Computed values

HSE06 on r²SCAN+rVV10 geometries predicts that Ruddlesden-Popper Sr3Ti2O7 (stress-free) (remark: not checked against measurements) has an energy relative to 2 perovskite SrTiO3 + 1 rock-salt SrO of -256.5 meV per formula unit.